First-principles data

Within r2SCAN+D3(BJ), InSbSSe2 (space group P3m1) (ε_[11-20] = -1%, uniaxial) is found to have a mean atomic volume of 25.3 Å3/atom. Within HSE06, Ag2HgSnSTe3 (space group Cc) is found to have a mean atomic volume of 31.5 Å3/atom. Within HSE06, SrSnP2O8 (space group C2/m) is found to have a computed band gap E_g of 5.78 eV. As measured, SrSnP2O8 (phase not stated) has an optical gap of 3.76 eV (UV absorption edge, UV-Vis absorption). Within r2SCAN, In2CN2O2 (space group P6_3/mmc) is found to have a G_H of 19.54 GPa, a VRH Young's modulus of 56.14 GPa, a stiffness matrix element C11 of 178.4 GPa, a stiffness matrix element C12 of 141.0 GPa and a stiffness matrix element C13 of 115.3 GPa. ScPdGa (space group P6_3/mmc) was studied in r2SCAN, where its frequency of the lowest Γ-point optical mode (negative values denote imaginary frequencies) equals 68.38 cm-1. Within TPSSh, C8H6Se2 (space group P2_1/c) is found to have a computed lowest direct bandgap of 3.104 eV. Within PBEsol, EuSrTi2O6 (space group I-42m) (-1.5% biaxial strain in the (001) plane) is found to have a computed band gap E_g of 0.00 eV. Within r2SCAN, half-Heusler HfPtPb is found to have an E_form of -0.80 eV/atom. CoFe3Ni4 (space group P4/mmm) (shear strain of +3% between the [100] and [001] directions) was studied in PBEsol, where its electronic density of states near the Fermi level (within about 0.2 eV) equals 0.760 states/eV per atom, its spin polarization ratio near the Fermi energy equals -45.33 %, its maximum site-projected spin moment equals 2.508 μ_B, its total energy per atom referenced to zero strain equals 4.474 meV per atom and its shear stress component equals 4.439 GPa. FeIrNiGa (space group F-43m) was studied in TM, where its net spin moment equals 0.92 μB per atom. ReTiS4 (space group R3m) was studied in r2SCAN+D3(BJ) (remark: doubtful: it includes the strain energy of another functional's geometry), where its E_form equals -0.93 eV/atom. Within WC, Ag3SbO4 (space group C2/c) (in the Ag3AsO4 lattice) is found to have an electronic density of states near the Fermi level (within about 0.4 eV) of 0.253 states/eV per atom. Within LDA, Cd4GeSiO8 (space group P2/m) (+2.4% biaxial strain in the (010) plane) is found to have a directionally averaged hole effective mass (harmonic mean) of 1.623 m_e. Hf4ZrSe5Te5 (space group P3m1) was studied in HSE06, where its computed band gap E_g equals 0.00 eV. Within LDA, C4H6N2Te2Ge (space group Pmmn) is found to have a computed lowest direct bandgap of 2.687 eV. Ca2HgO2Cl2 (space group C2/m) was studied in MGGAC, where its electron effective mass m* equals 0.68 m_e. Ru3Co2 (space group I4/mmm) (ε_[001] = -1.2%, uniaxial) was studied in r2SCAN (remark: doubtful: it relaxed to a cell whose proportions differ from the given one's by over 8%), where its electronic density of states near the Fermi level (within about 0.2 eV) equals 0.941 states/eV per atom, its spin polarization ratio near the Fermi energy equals -19.82 %, its maximum site-projected spin moment equals 2.064 μ_B, its m_L (most magnetic element) equals 0.072 μ_B, its total energy per atom referenced to zero strain equals 0.889 meV per atom and its applied uniaxial stress (σ > 0 for tension) equals -2.100 GPa. Within HSE06, BaSrSc4O8 (space group P-31m) is found to have a computed lowest direct bandgap of 5.625 eV. Within SevenNet-l3i5 (machine-learned potential), MgY2HfO6 (space group R-3) is found to have a frequency of the lowest Γ-point optical mode (negative values denote imaginary frequencies) of 113.4 cm-1. K6AsBi (space group P-6m2) (-0.5% equibiaxial strain in (10-10)) was studied in PBEsol, where its mean atomic volume equals 40.2 Å3/atom. Within evGW0@r2SCAN, Mg3In2P4 (space group C2/c) (pressurized to 6 GPa) is found to have a computed lowest direct bandgap of 1.876 eV. Within r2SCAN, HgBe7S6Se2 (space group P3m1) is found to have a crystal density of 3.897 g/cc, a mean nearest-neighbour distance of 2.143 Å, a unit-cell parameter a of 3.563 Å, a lattice parameter c of 23.79 Å and a ⟨d_NN⟩ (Be site, 4-fold coordination) of 2.165 Å. Within PBEsol, Pb2CoPO6 (space group Fm-3m) is found to have a frequency of the lowest Γ-point optical mode (negative values denote imaginary frequencies) of 77.57 cm-1. Ag4Ge (space group P4/nbm) was studied in HSEsol, where its mean atomic volume equals 17.7 Å3/atom.